gas-phase reaction Ru(cyclo[CHCHCHCHN])(EtCp) + Si(CH3)(OSiH3)3 → Ru(cyclo[CHCHCHCHN])(CH3) + Si(OSiH3)3(cyclo[C(CH2CH3)CHCHCHCH]), second reactant: a molecular model of a methyl; surface modeled: a low-k organosilicate by ωB97X-D3(BJ) => first reactant's reacting Ru–C bond length 2.16 Å, Ru–C Mayer bond order in the first reactant (reacting bond) 2.51, Hirshfeld stockholder charge of the first reactant's ruthenium atom 0.31 e, R_Si–C (reacting bond in reactant 2) 1.84 Å, Mayer bond order of the second reactant's reacting silicon–carbon bond 1.22, Hirshfeld atomic charge of Si at the reaction center in reactant 2 0.57 e
transition state of the gas-phase protolysis Ru(C2H5)Cp(CO)2 + CH3SH → Ru(C2H5)(CH3S)(CO)2 + CpH, singlet PES by ωB97X-D3(BJ) => r_Ru–C (breaking bond) 2.43 Å, Mayer bond order of the breaking Ru–C bond 0.62, r_H–S (breaking bond) 1.62 Å, Mayer bond order of the breaking H–S bond 0.48, forming Ru–S bond length 2.38 Å, MBO of the forming Ru–S bond 0.71